Computed values

Formula & Symmetry & Functional & Calculated bandgap energy [eV] \\
\hline
La2BiAlO6 & P-6m2 & HSE06@PBE & 3.18 \\
BaSrScTaO6 & P42/mmc & DFT (PBE) & 3.17 \\